Relaxed structures from a DFT study of interstitial C near the interface of amorphous Al2O3 on amorphous InGaZn4O7

They can include metastable forms and reference structures, such as a clean host or a free molecule. Learned potentials proposed many of the starting structures, and made any amorphous part.

A periodic cell (Al52CGa11In11O155Zn44, charge +1, net moment 1 μB), relaxed in HSE06:
274
Lattice="11 0 0 0 11 0 0 0 25.5228" pbc="T T T"
Al 3.638 1.348 0.018
Zn 3.596 4.394 0.033
Zn 0.564 1.338 0.144
O 5.536 3.89 0.158
O 8.57 7.761 0.171
Al 10.702 4.59 0.318
Zn 2.276 6.956 0.318
Zn 10.53 7.905 0.399
Zn 5.103 8.64 0.361
Ga 6.66 0.5 0.502
In 7.583 5.831 0.649
O 7.018 9.733 0.57
O 3.214 8.837 0.757
Zn 8.624 2.312 1.392
O 3.003 5.612 1.414
O 6.017 7.204 1.42
O 3.972 1.853 1.682
O 10.433 1.553 1.79
O 7.761 3.99 2.037
O 6.886 1.361 2.108
O 10.865 4.476 2.099
O 0.858 7.601 2.078
In 7.741 8.452 2.103
In 5.724 3.183 2.243
Zn 4.466 6.52 2.362
Zn 1.355 5.701 2.527
O 8.665 6.591 2.554
Zn 2.35 8.888 2.563
Zn 10.666 10.895 2.742
Ga 3.054 0.951 3.016
O 9.52 9.349 2.953
O 1.661 10.678 3.007
Zn 0.319 2.788 3.125
O 4.849 4.849 3.275
Zn 10.454 7.661 3.482
In 8.907 4.811 3.619
O 3.776 7.913 3.591
O 6.951 9.6 3.62
O 4.387 0.005 3.84
O 2.161 2.423 3.768
Zn 6.31 0.649 3.86
O 5.549 2.526 4.349
O 1.927 5.452 4.415
Zn 5.258 8.975 4.367
O 10.173 3.392 4.646
In 3.407 3.849 4.59
Ga 8.624 9.993 4.599
O 10.252 0.154 4.758
Zn 5.751 5.669 4.787
O 0.893 8.381 4.827
O 9.915 6.32 5.013
Zn 2.568 7.299 5.016
Zn 1.039 10.331 5.02
O 7.56 4.984 5.278
O 7.649 0.39 5.397
O 6.332 7.34 5.463
Zn 4.23 0.434 5.732
In 0.337 4.825 5.684
O 8.875 8.632 5.827
Zn 9.362 1.501 5.942
Ga 8.096 6.839 5.885
O 4.604 4.617 6.049
O 2.361 0.151 6.176
In 6.408 3.199 6.176
O 5.082 9.707 6.174
In 10.729 7.948 6.537
O 1.713 3.51 6.585
O 3.175 7.701 6.801
Zn 1.428 1.585 6.947
Zn 6.594 10.745 6.945
O 5.333 1.426 7.028
Zn 5.202 8.009 7.038
O 8.15 2.462 7.153
O 0.483 6.135 7.38
Zn 2.702 9.561 7.453
O 10.638 1.425 7.593
O 0.713 9.346 7.619
O 8.647 6.852 7.725
Zn 4.61 5.071 7.938
O 6.183 4.022 8.2
Zn 2.215 6.789 8.187
Ga 1.833 3.75 8.419
O 5.545 6.739 8.424
Zn 9.643 2.847 8.541
Zn 4.165 1.177 8.565
O 6.757 9.69 8.556
Zn 10.993 10.798 8.639
Zn 6.943 2.345 8.789
Zn 7.239 5.611 8.826
O 2.461 2.071 8.858
Zn 10.156 5.719 8.908
O 3.784 10.286 8.917
O 2.978 5.055 8.971
In 8.349 8.495 9.079
O 0.297 3.984 9.37
O 8.709 4.463 9.373
O 9.463 10.111 9.717
O 2.353 7.671 9.846
O 5.616 1.436 9.941
O 8.514 2.034 10.084
Zn 5.542 7.643 10.07
O 10.378 7.111 10.25
Zn 5.699 10.379 10.151
O 1.114 10.915 10.255
O 7.453 7.142 10.393
In 2.794 9.575 10.661
Ga 8.543 0.366 10.826
In 2.075 1.623 10.96
Zn 3.039 4.841 10.95
Ga 1.036 7.229 11.024
Ga 8.369 3.653 11.114
O 4.755 8.883 11.229
Zn 0.265 4.358 11.345
Ga 5.358 2.488 11.422
O 3.617 3.098 11.426
O 4.629 5.981 11.362
Zn 10.739 9.912 11.396
O 6.571 3.893 11.458
O 7.128 10.488 11.478
Zn 8.907 6.978 11.731
O 3.413 0.257 11.833
O 9.506 4.928 11.877
O 1.616 5.709 11.979
O 1.193 8.764 12.013
O 0.67 2.636 12.118
O 9.763 0.379 12.189
C 5.225 6.239 12.367
O 9.44 8.651 12.665
O 8.448 2.591 12.943
O 5.561 1.633 13.145
Ga 10.176 1.929 13.119
Zn 6.745 5.093 13.071
Zn 4.881 8.183 13.071
Zn 7.868 9.71 13.083
Al 4.062 0.536 13.412
O 8.123 6.282 13.703
Zn 0.081 8.584 13.694
Zn 9.796 5.33 13.816
O 3.093 7.553 13.875
Zn 1.548 2.747 14.145
Al 2.095 6.095 14.124
Ga 7.14 2.199 14.188
Zn 4.348 3.19 14.213
O 2.792 4.444 14.241
O 6.53 8.501 14.162
O 3.135 1.65 14.294
O 0.317 6.697 14.264
O 4.307 9.982 14.33
O 0.192 1.259 14.429
O 10.635 3.775 14.425
O 6.269 3.912 14.497
O 7.255 10.881 14.629
O 1.303 9.654 14.826
Al 7.657 7.381 15.035
Al 2.905 8.924 14.97
Al 5.884 9.882 15.307
Al 0.42 0.017 15.563
O 7.907 1.939 15.879
O 9.146 7.82 15.902
O 4.385 5.664 16.039
O 1.888 6.036 16.026
O 9.762 10.422 15.976
Al 8.215 0.237 16.075
Al 5.957 4.791 16.129
Al 0.241 6.751 16.093
O 4.577 3.225 16.233
Al 10.822 3.806 16.151
Al 3.01 4.42 16.198
O 6.798 6.435 16.21
O 1.544 3.267 16.296
O 5.376 0.19 16.597
O 10.186 5.449 16.637
O 3.247 8.443 16.607
O 6.489 8.966 16.716
Al 9.805 8.987 17.016
O 0.947 0.554 17.067
O 7.451 4.227 17.059
O 0.411 8.233 17.089
Al 4.876 1.792 17.2
O 9.907 2.938 17.305
Al 3.55 6.481 17.434
Al 1.656 2.006 17.568
Al 8.017 2.6 17.591
Al 8.657 5.383 17.613
O 7.79 0.029 17.791
Al 6.462 7.479 17.793
Al 1.995 8.677 17.855
O 3.316 1.532 17.991
O 3.1 4.738 17.973
Al 6.143 10.27 18.026
O 6.217 2.377 18.248
O 5.074 6.557 18.437
O 7.832 6.627 18.567
O 2.472 7.214 18.641
O 9.539 9.456 18.701
O 2.264 10.053 18.871
O 1.141 2.944 18.967
O 8.84 1.927 19.128
Al 10.253 3.097 19.148
O 5.983 8.827 19.075
O 9.223 4.605 19.163
Al 8.991 0.165 19.283
Al 3.375 0.349 19.298
O 5.142 0.166 19.35
Al 2.546 4.192 19.526
Al 5.783 3.123 19.766
O 3.986 3.117 20.133
O 6.489 4.719 20.082
O 1.165 5.308 20.078
Al 5.219 5.949 20.088
Al 10.043 8.525 20.095
Al 8.2 5.656 20.181
O 0.768 8.422 20.169
O 10.713 0.269 20.287
Al 2.057 6.969 20.342
Al 1.218 10.156 20.448
O 9.348 7.029 20.488
O 3.601 5.588 20.647
Al 5.065 8.655 20.579
O 7.793 10.815 20.579
O 2.481 0.43 20.82
Al 6.15 0.363 20.906
O 10.568 3.042 20.977
O 3.34 8.342 20.985
O 5.945 2.088 21.184
O 5.881 7.174 21.196
Al 0.597 4.386 21.435
Al 10.778 1.439 21.694
O 9.562 9.21 21.672
O 5.318 9.998 21.665
Al 4.29 2.638 21.87
O 2.21 3.777 22.048
O 8.39 5.574 22.042
O 1.859 6.644 22.141
Al 9.048 7.314 22.209
Al 8.438 10.497 22.247
O 0.977 10.089 22.381
O 9.263 1.139 22.541
Al 3.308 5.346 22.514
Al 2.377 0.331 22.605
Al 3.001 8.076 22.748
O 3.989 1.157 22.794
O 4.734 4.094 22.829
O 6.859 0.332 22.985
O 1.097 1.627 22.953
O 10.805 4.84 22.965
O 7.65 7.958 23.009
Al 5.997 7.23 23.085
O 4.234 6.837 23.168
Al 8.978 4.596 23.34
O 10.454 7.508 23.29
O 7.579 3.395 23.396
Al 10.638 9.323 23.377
Al 5.087 10.565 23.39
Al 7.914 1.676 23.541
O 3.284 9.85 23.487
Al 0.835 6.366 23.646
Al 1.67 3.28 23.771
O 8.984 9.959 23.912
Al 6.067 4.229 24
O 2.303 5.105 24.09
O 5.774 8.875 24.088
O 6.554 5.892 24.215
O 1.947 7.883 24.205
Al 7.717 8.899 24.555
O 3.032 2.744 24.763
Al 2.134 9.576 24.992
O 5.067 0.407 25.083
O 0.407 3.173 25.082
O 9.089 4.75 25.119
O 0.315 9.551 25.089
O 8.015 1.484 25.263
O 0.366 6.155 25.414
O 2.194 0.325 25.485

A periodic cell (Al52CGa11In11O155Zn44), relaxed in HSE06:
274
Lattice="11 0 0 0 11 0 0 0 25.5228" pbc="T T T"
Al 3.629 1.349 0.022
Zn 3.583 4.402 0.035
Zn 0.556 1.341 0.154
O 5.528 3.896 0.161
O 8.56 7.756 0.164
Al 10.695 4.588 0.324
Zn 2.243 6.98 0.354
Zn 10.516 7.906 0.414
Zn 5.091 8.639 0.362
Ga 6.651 0.5 0.504
O 7.011 9.734 0.563
In 7.573 5.825 0.657
O 3.205 8.849 0.763
Zn 8.611 2.311 1.404
O 2.99 5.616 1.413
O 6.004 7.203 1.415
O 3.956 1.853 1.684
O 10.423 1.556 1.789
O 7.751 3.989 2.046
O 6.869 1.369 2.104
O 10.858 4.474 2.103
O 0.857 7.599 2.076
In 7.734 8.449 2.096
In 5.704 3.191 2.252
Zn 4.452 6.524 2.367
Zn 1.349 5.695 2.543
O 8.65 6.586 2.544
Zn 2.343 8.902 2.58
Zn 10.68 10.892 2.743
O 9.518 9.352 2.916
Ga 3.037 0.953 3.028
O 1.651 10.681 3.005
Zn 0.307 2.784 3.134
O 4.828 4.856 3.279
Zn 10.447 7.673 3.496
In 8.897 4.815 3.631
O 3.766 7.918 3.592
O 6.94 9.613 3.591
O 4.378 0.01 3.832
O 2.151 2.436 3.762
Zn 6.285 0.664 3.86
O 5.532 2.546 4.347
O 1.924 5.452 4.42
Zn 5.266 8.965 4.367
In 3.398 3.842 4.619
Ga 8.609 10.013 4.563
O 10.232 0.161 4.738
O 10.158 3.377 4.655
Zn 5.728 5.672 4.795
O 0.864 8.36 4.832
O 9.918 6.292 4.998
Zn 2.551 7.305 5.018
Zn 0.97 10.304 5.1
O 7.546 5.001 5.282
O 7.648 0.423 5.356
O 6.302 7.35 5.452
Zn 4.212 0.419 5.732
In 0.335 4.818 5.691
O 8.862 8.615 5.733
Zn 9.362 1.536 5.921
Ga 8.062 6.853 5.88
O 2.345 0.171 6.146
O 4.601 4.625 6.064
In 6.394 3.205 6.195
O 5.122 9.73 6.153
O 1.734 3.526 6.582
In 10.672 7.912 6.553
O 3.164 7.731 6.792
Zn 6.611 10.808 6.925
O 5.312 1.449 6.999
Zn 1.449 1.598 6.973
Zn 5.193 8.066 7.062
O 8.135 2.456 7.156
O 0.489 6.128 7.384
Zn 2.634 9.571 7.444
O 0.639 9.427 7.49
O 10.638 1.455 7.567
O 8.7 6.916 7.696
Zn 4.635 5.111 7.953
O 6.193 4.042 8.211
Zn 2.231 6.781 8.175
Ga 1.857 3.774 8.426
O 5.579 6.781 8.405
Zn 9.653 2.863 8.538
O 6.797 9.77 8.525
Zn 4.175 1.173 8.555
Zn 10.969 10.823 8.625
O 2.469 2.084 8.838
Zn 6.963 2.38 8.83
O 3.732 10.305 8.847
Zn 7.239 5.629 8.884
Zn 10.174 5.721 8.941
O 2.997 5.078 8.972
In 8.317 8.518 9.091
O 0.318 3.982 9.375
O 8.719 4.472 9.366
O 9.48 10.106 9.721
O 2.318 7.724 9.798
O 5.623 1.414 9.922
O 8.557 2.037 10.082
Zn 5.467 7.567 10.139
Zn 5.761 10.378 10.143
O 1.111 10.929 10.219
O 10.404 7.096 10.282
O 7.466 7.144 10.382
In 2.809 9.607 10.632
Ga 8.59 0.379 10.842
In 2.068 1.637 10.944
Zn 3.173 4.88 10.986
Ga 1.073 7.228 11.031
Ga 8.388 3.643 11.14
O 4.712 6.013 11.224
O 4.767 8.989 11.158
Ga 5.361 2.46 11.416
O 3.624 3.081 11.411
O 6.593 3.823 11.427
Zn 0.321 4.369 11.355
Zn 10.759 9.891 11.382
O 7.178 10.501 11.488
Zn 8.899 6.955 11.751
O 3.367 0.272 11.853
O 9.546 4.901 11.869
O 1.667 5.713 11.984
O 1.22 8.774 12.008
O 0.696 2.643 12.14
O 9.827 0.379 12.184
C 5.253 6.303 12.346
O 9.463 8.639 12.671
O 8.467 2.552 12.95
Zn 4.921 8.133 13.007
O 5.559 1.608 13.137
Ga 10.203 1.929 13.134
Zn 6.574 5.086 13.081
Zn 7.883 9.69 13.085
Al 4.06 0.524 13.416
O 8.111 6.237 13.688
Zn 0.119 8.564 13.684
Zn 9.763 5.287 13.815
O 3.051 7.548 13.883
Zn 1.576 2.728 14.15
Al 2.094 6.081 14.104
Ga 7.156 2.147 14.189
Zn 4.372 3.187 14.21
O 6.593 8.526 14.183
O 3.164 1.639 14.336
O 2.793 4.427 14.256
O 0.309 6.671 14.261
O 4.323 9.964 14.324
O 0.213 1.253 14.449
O 10.634 3.756 14.435
O 6.307 3.853 14.53
O 7.259 10.919 14.63
O 1.314 9.646 14.846
Al 7.677 7.348 15.01
Al 2.921 8.908 14.962
Al 5.899 9.874 15.292
Al 0.427 0.004 15.575
O 7.941 1.935 15.9
O 9.153 7.794 15.913
O 4.398 5.658 16.045
O 1.891 6.027 16.034
O 9.764 10.407 15.982
Al 8.224 0.234 16.086
Al 5.968 4.776 16.125
Al 0.242 6.739 16.084
O 4.573 3.226 16.247
Al 10.828 3.799 16.156
Al 3.015 4.416 16.198
O 6.817 6.425 16.213
O 1.547 3.261 16.309
O 5.379 0.19 16.597
O 10.191 5.439 16.648
O 3.256 8.432 16.611
O 6.471 8.966 16.725
Al 9.807 8.97 17.016
O 0.935 0.546 17.088
O 7.451 4.222 17.084
O 0.413 8.219 17.093
Al 4.873 1.787 17.194
O 9.922 2.936 17.322
Al 3.545 6.483 17.422
Al 1.653 2.001 17.574
Al 8.024 2.598 17.596
Al 8.656 5.388 17.612
O 7.79 0.013 17.8
Al 6.462 7.474 17.785
Al 1.998 8.67 17.845
O 3.313 1.523 17.995
O 3.102 4.739 17.978
Al 6.136 10.261 18.021
O 6.216 2.363 18.254
O 5.069 6.564 18.439
O 7.828 6.626 18.576
O 2.472 7.213 18.646
O 9.544 9.447 18.704
O 2.259 10.04 18.874
O 1.146 2.938 18.981
O 8.842 1.92 19.134
O 5.992 8.825 19.085
Al 10.254 3.097 19.151
O 9.223 4.604 19.17
Al 8.988 0.157 19.281
Al 3.369 0.338 19.296
O 5.134 0.155 19.353
Al 2.543 4.189 19.524
Al 5.779 3.118 19.763
O 3.984 3.115 20.137
O 6.482 4.715 20.085
O 1.162 5.306 20.082
Al 5.214 5.947 20.082
Al 10.043 8.519 20.099
Al 8.195 5.654 20.181
O 0.765 8.415 20.187
O 10.711 0.263 20.293
Al 2.056 6.967 20.344
O 9.347 7.023 20.494
Al 1.215 10.149 20.45
Al 5.066 8.651 20.581
O 7.792 10.814 20.584
O 3.599 5.586 20.652
O 2.478 0.421 20.823
Al 6.145 0.357 20.897
O 10.563 3.04 20.982
O 3.341 8.34 20.992
O 5.943 2.082 21.183
O 5.877 7.167 21.199
Al 0.593 4.383 21.437
Al 10.774 1.436 21.695
O 9.558 9.207 21.675
O 5.319 9.995 21.668
Al 4.29 2.634 21.87
O 2.206 3.775 22.049
O 8.383 5.572 22.046
O 1.857 6.642 22.145
Al 9.044 7.311 22.212
Al 8.435 10.495 22.25
O 0.972 10.088 22.39
O 9.261 1.137 22.547
Al 3.304 5.342 22.515
Al 2.372 0.328 22.609
O 3.985 1.154 22.793
O 4.731 4.088 22.831
Al 3 8.07 22.753
O 6.857 0.328 22.995
O 1.094 1.627 22.951
O 10.799 4.838 22.966
O 7.645 7.959 23.007
Al 5.993 7.225 23.085
O 4.231 6.83 23.173
Al 8.972 4.595 23.344
O 10.451 7.504 23.29
O 7.573 3.392 23.399
Al 10.633 9.318 23.381
Al 5.084 10.563 23.391
Al 7.91 1.672 23.547
O 3.281 9.846 23.488
Al 0.835 6.364 23.653
Al 1.667 3.279 23.772
O 8.981 9.955 23.914
Al 6.061 4.228 24.004
O 2.294 5.1 24.089
O 5.766 8.87 24.088
O 6.554 5.889 24.214
O 1.947 7.878 24.212
Al 7.709 8.898 24.555
O 3.031 2.747 24.762
Al 2.127 9.576 24.992
O 5.058 0.408 25.084
O 0.404 3.174 25.083
O 9.082 4.744 25.123
O 0.309 9.543 25.093
O 8.01 1.483 25.268
O 0.353 6.154 25.416
O 2.182 0.329 25.468

A periodic cell (Al52CGa11In11O155Zn44, net moment 2 μB), relaxed in HSE06:
274
Lattice="11 0 0 0 11 0 0 0 25.5228" pbc="T T T"
Al 3.627 1.35 0.023
Zn 3.581 4.4 0.035
Zn 0.555 1.343 0.154
O 5.524 3.892 0.162
O 8.562 7.759 0.165
Al 10.692 4.59 0.324
Zn 2.245 6.977 0.351
Zn 10.517 7.908 0.413
Zn 5.092 8.637 0.364
Ga 6.65 0.499 0.503
O 7.01 9.732 0.564
In 7.573 5.826 0.658
O 3.205 8.848 0.763
Zn 8.615 2.304 1.407
O 2.993 5.617 1.414
O 6.005 7.204 1.417
O 3.96 1.85 1.685
O 10.429 1.552 1.795
O 7.755 3.982 2.045
O 6.872 1.365 2.105
O 10.862 4.474 2.104
O 0.862 7.598 2.079
In 7.74 8.449 2.098
In 5.708 3.186 2.255
Zn 4.457 6.518 2.372
Zn 1.355 5.695 2.546
O 8.645 6.58 2.539
Zn 2.353 8.896 2.583
Zn 10.693 10.891 2.755
O 9.528 9.349 2.923
Ga 3.048 0.951 3.032
O 1.664 10.676 3.019
Zn 0.316 2.783 3.134
O 4.833 4.85 3.284
Zn 10.462 7.674 3.503
In 8.903 4.811 3.626
O 3.775 7.916 3.597
O 6.953 9.613 3.596
O 4.388 0.007 3.839
O 2.159 2.431 3.768
Zn 6.298 0.658 3.863
O 5.544 2.537 4.354
O 1.933 5.453 4.424
Zn 5.279 8.96 4.37
In 3.403 3.841 4.628
Ga 8.624 10.008 4.57
O 10.168 3.377 4.654
O 10.255 0.153 4.751
Zn 5.741 5.665 4.798
O 0.88 8.359 4.842
O 9.923 6.295 4.989
Zn 2.567 7.307 5.032
Zn 1.003 10.301 5.108
O 7.558 4.99 5.284
O 7.663 0.417 5.361
O 6.326 7.347 5.436
Zn 4.233 0.416 5.739
In 0.342 4.816 5.689
O 8.88 8.619 5.75
Zn 9.378 1.523 5.929
Ga 8.084 6.848 5.871
O 4.613 4.62 6.069
O 2.374 0.147 6.182
In 6.407 3.199 6.197
O 5.138 9.724 6.16
O 1.736 3.508 6.575
In 10.693 7.92 6.563
O 3.186 7.731 6.805
Zn 6.629 10.799 6.933
O 5.328 1.438 7.016
Zn 1.459 1.583 6.972
Zn 5.22 8.056 7.059
O 8.151 2.446 7.159
O 0.502 6.126 7.375
O 0.677 9.412 7.522
Zn 2.678 9.563 7.497
O 10.654 1.437 7.581
O 8.717 6.903 7.689
Zn 4.652 5.106 7.966
O 6.206 4.026 8.213
Zn 2.244 6.775 8.179
Ga 1.867 3.752 8.419
O 5.62 6.771 8.386
Zn 9.666 2.845 8.544
O 6.811 9.765 8.535
Zn 4.199 1.164 8.58
Zn 0.002 10.813 8.648
O 2.486 2.066 8.841
Zn 6.971 2.357 8.823
O 2.992 5.067 8.947
Zn 7.265 5.616 8.853
Zn 10.19 5.714 8.925
O 3.803 10.278 8.921
In 8.338 8.515 9.078
O 0.329 3.976 9.37
O 8.74 4.463 9.361
O 9.493 10.107 9.723
O 2.327 7.719 9.807
O 5.644 1.418 9.945
O 8.557 2.03 10.09
O 10.409 7.113 10.246
Zn 5.535 7.494 10.166
Zn 5.723 10.322 10.156
O 1.152 10.911 10.243
O 7.507 7.13 10.369
In 2.845 9.569 10.699
Ga 8.569 0.361 10.838
In 2.105 1.623 10.959
Zn 3.125 4.891 10.981
Ga 1.062 7.235 11.022
Ga 8.408 3.653 11.129
O 4.733 5.918 11.088
O 4.784 8.855 11.254
Ga 5.378 2.495 11.413
O 3.631 3.091 11.413
O 6.619 3.861 11.448
Zn 0.319 4.362 11.35
Zn 10.768 9.906 11.388
O 7.162 10.462 11.47
Zn 8.936 6.971 11.724
O 3.437 0.265 11.848
O 9.552 4.933 11.866
O 1.64 5.726 11.991
O 1.21 8.766 12.023
O 0.699 2.635 12.123
O 9.809 0.379 12.18
C 5.004 6.035 12.353
O 9.446 8.644 12.667
O 8.491 2.595 12.937
Zn 6.665 5.215 12.999
O 5.603 1.649 13.146
Ga 10.207 1.921 13.114
Zn 4.859 7.941 13.06
Zn 7.827 9.643 13.08
Al 4.098 0.559 13.425
O 8.134 6.276 13.705
Zn 0.088 8.58 13.698
Zn 9.793 5.326 13.812
O 3.048 7.597 13.905
Zn 1.562 2.754 14.148
Zn 4.358 3.282 14.141
Al 2.107 6.111 14.112
Ga 7.15 2.304 14.162
O 6.468 8.432 14.162
O 3.177 1.708 14.275
O 2.757 4.452 14.275
O 0.323 6.696 14.287
O 0.206 1.278 14.449
O 10.64 3.783 14.43
O 4.286 10.023 14.361
O 6.286 3.972 14.469
O 7.256 10.775 14.64
O 1.283 9.671 14.841
Al 7.642 7.361 15.031
Al 2.901 8.972 14.975
Al 5.854 9.84 15.291
Al 0.408 0.03 15.579
O 7.872 1.919 15.85
O 9.104 7.844 15.914
O 4.391 5.676 16.047
O 9.758 10.441 15.996
Al 8.185 0.216 16.053
Al 5.954 4.788 16.113
O 1.91 6.054 16.061
Al 0.263 6.742 16.109
O 4.591 3.239 16.209
Al 10.816 3.809 16.151
Al 3.016 4.42 16.198
O 6.828 6.413 16.241
O 1.537 3.278 16.314
O 5.371 0.191 16.597
O 10.179 5.455 16.645
O 3.235 8.47 16.615
O 6.424 8.943 16.725
Al 9.792 8.994 17.013
O 0.947 0.559 17.084
O 7.443 4.207 17.052
O 0.395 8.232 17.098
Al 4.871 1.797 17.168
O 9.896 2.927 17.292
Al 3.525 6.489 17.422
Al 1.651 2.016 17.573
Al 8.006 2.583 17.57
Al 8.624 5.395 17.594
O 7.775 0.017 17.781
Al 6.447 7.476 17.803
Al 1.983 8.685 17.853
O 3.315 1.543 17.986
O 3.107 4.734 17.98
Al 6.12 10.263 18.014
O 6.205 2.365 18.242
O 5.047 6.578 18.448
O 7.81 6.622 18.588
O 2.455 7.221 18.643
O 9.531 9.454 18.705
O 2.249 10.057 18.878
O 1.129 2.946 18.976
O 8.828 1.92 19.116
Al 10.235 3.098 19.137
O 9.209 4.604 19.149
O 6 8.833 19.095
Al 8.974 0.159 19.271
Al 3.362 0.356 19.292
O 5.123 0.155 19.353
Al 2.538 4.194 19.529
Al 5.769 3.115 19.754
O 3.974 3.112 20.138
O 6.472 4.712 20.079
O 1.155 5.313 20.08
Al 5.207 5.946 20.085
Al 10.036 8.522 20.095
Al 8.193 5.651 20.175
O 0.759 8.426 20.182
O 10.702 0.271 20.291
Al 2.047 6.974 20.344
Al 1.206 10.161 20.449
O 9.351 7.02 20.49
Al 5.062 8.652 20.582
O 7.785 10.82 20.581
O 3.591 5.584 20.652
O 2.472 0.434 20.822
Al 6.137 0.356 20.892
O 10.547 3.046 20.973
O 3.337 8.34 20.991
O 5.938 2.081 21.177
O 5.87 7.166 21.201
Al 0.581 4.387 21.432
Al 10.766 1.444 21.69
O 9.549 9.207 21.671
O 5.315 9.995 21.67
Al 4.291 2.632 21.869
O 2.193 3.78 22.046
O 8.378 5.571 22.04
O 1.852 6.647 22.145
Al 9.041 7.312 22.208
Al 8.43 10.5 22.246
O 0.967 10.092 22.387
O 9.255 1.142 22.545
Al 3.296 5.343 22.514
Al 2.367 0.333 22.607
O 3.981 1.156 22.795
O 4.724 4.088 22.832
Al 2.996 8.072 22.753
O 1.086 1.631 22.949
O 6.853 0.33 22.996
O 10.792 4.841 22.965
O 7.642 7.954 23.009
Al 5.988 7.224 23.086
O 4.226 6.829 23.173
Al 8.966 4.597 23.343
O 10.448 7.507 23.288
O 7.567 3.393 23.4
Al 10.629 9.321 23.379
Al 5.081 10.564 23.391
Al 7.906 1.674 23.548
O 3.276 9.848 23.487
Al 0.829 6.366 23.652
Al 1.659 3.282 23.77
O 8.977 9.957 23.91
Al 6.055 4.227 24.005
O 2.289 5.101 24.09
O 5.763 8.87 24.088
O 6.549 5.888 24.216
O 1.944 7.879 24.213
Al 7.707 8.898 24.553
O 3.022 2.746 24.764
Al 2.126 9.577 24.993
O 5.056 0.408 25.084
O 0.397 3.175 25.082
O 9.08 4.748 25.122
O 0.307 9.545 25.091
O 8.011 1.482 25.268
O 0.351 6.157 25.416
O 2.181 0.328 25.474
